First-principles data

H-passivated AlN(0001), neutral B atom on Al's site, H on three top atoms in four, 1.00 nm² cell
functional: HSE06-D3(BJ)//r2SCAN+rVV10
remark: r2SCAN+rVV10 missed its lab check
E_seg (atomic layer 5 → covered site in layer 1, negative = favorable): -1.03 eV
segregation energy to a threefold site of the outermost atomic layer from the fifth (negative values favor segregation): -1.28 eV
seg. energy (5th → 3rd atomic plane, negative if the 3rd is preferred): -0.22 eV

H-passivated GaN(000-1), neutral Sb atom on N's site, H on three top atoms in four, 1.05 nm² cell
functional: HSE06-D3(BJ)//r2SCAN+rVV10
remark: r2SCAN+rVV10 missed its lab check; includes a rearrangement of the surface
E_seg (atomic layer 5 → covered site in layer 1, negative = favorable): -2.33 eV
segregation energy to a threefold site of the outermost atomic layer from the fifth (negative values favor segregation): -4.50 eV
seg. energy (5th → 3rd atomic plane, negative if the 3rd is preferred): -0.61 eV